DFT results

Q: What does PBE0-D3(BJ)/SMD//B3LYP-D4 give for water-induced Ge–O bond scission in the SiGe-oxide model cluster Ge(OH)F2-OSiH3 in aqueous media (+3 explicit H2O, pure H2O, associative) (remark: this method missed its lab check)?
A: The maximum Gibbs energy rise from the reactants or any on- or off-path minimum to a later transition state at 25 °C is 33.6 kJ/mol and the log10 of the per-bond transition state theory rate in s⁻¹ at 25 °C in pure H2O is 6.9.

Task: estimate the r²SCAN-D4/SMD//B3LYP-D4 result for the aqueous oxidation of the Ge-H bond of GeH3-H by H2O2 with NH3 (3 further explicit waters, etchant at 1 mol/L, its parts already together, one-step oxidation) (remark: this method missed its lab check; B3LYP-D4 and ωB97M-V disagree, so the saddle may be misplaced; ωB97M-V's barriers for Ge and SiGe are far above those from measured etch rates).
Answer: activation free energy at 25 °C (largest rise from the reactants or any earlier minimum) 97.8 kJ/mol and base-10 logarithm of the per-bond Eyring rate in s⁻¹ at 25 °C and a pre-associated etchant concentration of 1 mol L⁻¹ -4.3